DFT results

Ni2TaMg [P4/mmm] / DFT (LDA) / DOS within ~0.4 eV of E_F 0.713 states/eV per atom
GaZn7La2 [P-4m2], V_Zn^× (site 4 of 5), 30-atom cell / optPBE-vdW / DOS within ~0.4 eV of E_F 0.646 states/eV per atom
VGe2 [P6222] / DFT-PBEsol / DOS within ~0.4 eV of E_F 0.528 states/eV per atom
ordered Hf0.5Ti0.5Al [P4/mmm], Na_Hf, 1 in 8 / BEEF-vdW / DOS within ~0.4 eV of E_F 0.815 states/eV per atom
AlAu4ScMg2 [R-3m], V_Al^×, 32-atom cell / DFT-HSE06 / DOS within ~0.4 eV of E_F 0.351 states/eV per atom
TiCoSi [P31m], Re substituting for Si (next to 6 Co and 3 Ti), 1 in 9 / vdW-DF2 / DOS within ~0.4 eV of E_F 0.928 states/eV per atom
Al6AuPd5 [P2/m], Ag_Pd (site 2 of 3), 1 in 20 / HISS / DOS within ~0.4 eV of E_F 0.219 states/eV per atom
Al7AgCa2 [C222], Sn_Al (site 4 of 5), 1 in 21 / EV93 / DOS within ~0.4 eV of E_F 0.281 states/eV per atom